NiAgIn4 (space group P4/mmm), at 6 GPa
functional: PET-OMat-S (machine-learned potential)
remark: without LO-TO splitting
highest optical phonon frequency at Γ: 205 cm^-1

Pt4InSn7 (space group P-43m)
functional: PBEsol
remark: doubtful
DOS near EF (about ±0.4 eV): 0.369 states/eV per atom
excess enthalpy over a mechanical mixture of Fm-3m PtSn₂ and Fm-3m PtIn₂: -17.77 meV atom⁻¹

Cs₄SSe (space group #123)
functional: PBEsol
minimum optical phonon frequency ω_min at the Γ point (imaginary modes negative): 35.92 cm^-1
average electronic part of the relative permittivity: 3.667
orientationally averaged refractive index in the long-wavelength limit: 1.915

LaYMn₂Co₂P₄ (space group #21)
functional: r²SCAN
heat of formation: -0.94 eV/atom

YTiCu (space group #129), at the lattice parameters of YScCu
functional: r2SCAN+D3(BJ)
DOS near EF (about ±0.2 eV): 0.756 states/eV per atom
near-EF spin polarization: 30.68 %
largest local magnetic moment (spin contribution): 0.381 Bohr magnetons

Sn₂SSe₃ (space group #31)
functional: r2SCAN+D3(BJ)
remark: doubtful
directionally averaged hole effective mass (harmonic mean): 0.486 mₑ

Cu3Au-type Cu₃Pt
functional: PBEsol
atomic volume: 12.3 Å3/atom

Cd₂GeSiAs₄ (space group #82), at 1.5 GPa
functional: HSE06
minimum optical phonon frequency ω_min at the Γ point (imaginary modes negative): 48.41 cm^-1